First-principles data

formula & symmetry & case & method & remark & result \\
\hline
YScCu2O4 & P-3m1 & (11-20) surface, 8.4 Å film & r2SCAN+rVV10 & - & surface energy γ 1.21 J/m2 \\
Fe$_{6}$Ge$_{4}$Zr & R$\bar{3}$m & - & r2SCAN+rVV10 & not the ground state & V/N 13.6 Å^3/atom \\